{"compound": "BaAl2GeO6", "space_group": "R-3, rhombohedral", "method": "SevenNet-l3i5 (machine-learned potential)", "enthalpy of formation [eV atom⁻¹]": -2.62}